Simulation summary

monoclinic zirconium dioxide, Rh at the Zr position, charge +1, spin 1, about C1 symmetry, nucleus: Zr with 7 O at 2.03 to 2.32 Å, 3.45 Å from the atom with the most spin by DFT-HSE06 (remark: hardly checked against measurements for such a metal; the isotropic part lacks core polarization) → ⁹¹Zr anisotropic hyperfine coupling constant b (A∥ = a + 2b) -0.72 MHz